First-principles data

pseudomorphic Fe on clean Ti-terminated TiN(111) by PBEsol (remark: the same calculation in r2SCAN+rVV10 missed its lab check on wetting; the slab's magnetism may be an artefact) => energy per atom to add monolayer 3 from the unstrained bulk metal 0.67 eV